Simulation summary

Crystal	System	Method	Remark	Initial-state Zn 1s core-level binding energy shift relative to the Zn average in the defect-free film [eV]	Initial-state Zn 1s core-level binding energy shift relative to the same atom in the defect-free structure [eV]
amorphous In-Ga-Zn-O (In:Ga:Zn = 1:3:6)	Zn atom (bonded to 4 O; 3.71 Å from the defect) at interstitial H (charge -1; as H on metal; nearest metals Zn at 1.7 Å, Zn at 1.7 Å, Zn at 3.1 Å, Zn at 3.1 Å and Zn at 3.3 Å)	r²SCAN	not checked against measurements; a learned potential made the glass; usually not the lowest form at this charge; without the cell's charged background, about 0.2 eV higher per unit of positive charge; with the core hole its sign may differ	-0.27	-0.06
amorphous In-Zn-O with In:Zn = 1:2	Zn atom (bonded to 4 O; 3.95 Å from the defect) at an O vacancy (charge +2; the missing O was bonded to 4 Zn; nearest metals Zn at 2.0 Å, Zn at 2.1 Å, Zn at 2.3 Å, Zn at 2.5 Å and Zn at 3.5 Å)	r²SCAN	not checked against measurements; a learned potential made the glass; includes a lasting rearrangement of the glass; without the cell's charged background, about 0.2 eV higher per unit of positive charge; with the core hole its sign may differ	0.10	-0.19
amorphous Ga-Zn-O with Ga:Zn = 1:2	Zn atom (bonded to 4 O; 3.63 Å from the defect) at an O vacancy holding two H (charge +2; as one H on metal and a hydroxyl; the missing O was bonded to 2 Ga and 1 Zn; nearest metals Ga at 1.9 Å, Ga at 1.9 Å, Ga at 2.9 Å, Zn at 3.0 Å and Zn at 3.3 Å)	r²SCAN	not checked against measurements; a learned potential made the glass; without the cell's charged background, about 0.2 eV higher per unit of positive charge; with the core hole its sign may differ	0.10	0.12
amorphous In-Zn-O with In:Zn = 1:5	Zn atom (bonded to 4 O; 3.09 Å from the defect) at interstitial H (charge +1; as a hydroxyl; nearest metals Zn at 2.2 Å, Zn at 2.3 Å, Zn at 2.5 Å, Zn at 2.8 Å and Zn at 2.9 Å)	r²SCAN	not checked against measurements; a learned potential made the glass; without the cell's charged background, about 0.2 eV higher per unit of positive charge; with the core hole its sign may differ	-0.20	-0.08
amorphous In-Ga-Zn oxide (In:Ga:Zn = 1:1:2)	Zn atom (bonded to 4 O; 3.53 Å from the defect) at an O vacancy holding one H (charge -1; as H on metal; the missing O was bonded to 1 In, 1 Ga and 2 Zn; nearest metals In at 2.0 Å, Zn at 2.0 Å, Zn at 2.1 Å, Ga at 2.2 Å and Zn at 3.4 Å)	r²SCAN	not checked against measurements; a learned potential made the glass; metals trap two of the electrons, and in HSE06 such forms are almost never as stable as charge +1; without the cell's charged background, about 0.2 eV higher per unit of positive charge; with the core hole its sign may differ	-0.03	0.14
low-density amorphous InGaZnO4 (5.24 g/cm³)	Zn atom (bonded to 5 O; to 4 O without the defect; 3.78 Å from the defect) at an O vacancy holding one H (charge -1; as H on metal; the missing O was bonded to 2 In and 1 Zn; nearest metals In at 1.5 Å, In at 1.8 Å, Zn at 2.1 Å, Ga at 3.3 Å and Zn at 3.5 Å)	r²SCAN	not checked against measurements; a learned potential made the glass; it may ionize in a larger cell; metals trap two of the electrons, and in HSE06 such forms are almost never as stable as charge +1; without the cell's charged background, about 0.2 eV higher per unit of positive charge; with the core hole its sign may differ	0.26	0.10
amorphous Ga-Zn-O with Ga:Zn = 5:1	Zn atom (bonded to 5 O and 1 H; to 6 O without the defect; 2.17 Å from the defect) at interstitial H (charge -1; as H on metal; nearest metals Ga at 1.5 Å, Zn at 2.2 Å, Ga at 2.7 Å, Ga at 3.0 Å and Ga at 3.3 Å)	r²SCAN	not checked against measurements; a learned potential made the glass; usually not the lowest form at this charge; includes a lasting rearrangement of the glass; without the cell's charged background, about 0.2 eV higher per unit of positive charge; with the core hole its sign may differ	0.11	0.57
amorphous Ga-Zn-O with Ga:Zn = 1:5	Zn atom (neighbours O at 1.92, 1.97 and 1.98 Å; H at 1.66 Å; nearest metal Zn at 2.52 Å; 1.66 Å from the defect) at interstitial H (charge -1; as H on metal; nearest metals Zn at 1.7 Å, Zn at 1.7 Å, Ga at 2.9 Å, Zn at 3.2 Å and Zn at 3.2 Å)	r²SCAN	not checked against measurements; a learned potential made the glass; usually not the lowest form at this charge; without the cell's charged background, about 0.2 eV higher per unit of positive charge; with the core hole its sign may differ	0.10	-0.42